According to DFT-HSE06, an Ag_As center in As2Se3 (C2/m) (4i Wyckoff site, 6 Se neighbours, mean distance 2.68 Å) has a minimum Ag–Se interatomic distance in charge state 0 of 2.64 angstrom, an Ag off-site displacement, q = 0 of 0.12 angstrom, a minimum Ag–Se interatomic distance in charge state -1 of 2.57 angstrom, an Ag off-site displacement, q = -1 of 0.06 angstrom, a minimum Ag–Se interatomic distance in charge state -2 of 2.58 angstrom and an Ag off-site displacement, q = -2 of 0.57 angstrom.